DFT results

When KAg3ZrS4 (P-43m) is calculated with PBEsol, the bulk modulus is 39 GPa.
When the (010) surface of InGaAs2 (Pmc21) (21.6 Å film) is calculated with HSE06, the calculated smallest direct gap is 0.964 eV. As measured, Ga0.5In0.5As (alloy, F-43m) has a band gap of 0.72 eV (polycrystal, 300 K, direct, n = 5e16 to 2.5e18 cm-3, photoconductivity).
When the neutral Cr(i) defect in RbScCr2O8 (C2/m) (36-atom supercell) is calculated with r2SCAN, the net spin moment of the cell is 6 μB.
When Tl2InBiBr6 (R3) is calculated with HISS, the calculated widest gap near the Fermi level is 2.288 eV and the calculated gap between filled and empty levels is 2.288 eV.
We ran HSE06 on Ti5Si2N3 (Immm) and found that its calculated band gap is 0.00 eV.
When the neutral V(Zn) defect (site 1 of 5) in MgZn5S2Se4 (Cm) (relative to the pure elements, supercell of 24 atoms) is calculated with rev-vdW-DF2 (remark: doubtful: it includes the strain energy of another functional's geometry), the defect formation energy is 3.35 eV.
We ran MACE-MPA-0 (machine-learned potential) on the Mn(Cd) defect in CdSnP2 chalcopyrite (on 1 of 8 sublattice sites) and found that its substitution energy is 0.57 eV.
When the I(Te) defect (site 1 of 6) in In3SbTe6 (P2_1/m) (on 1 of 24 sublattice sites) is calculated with PET-OMAD-S+D3(BJ) (machine-learned potential), the substitution energy is -0.58 eV.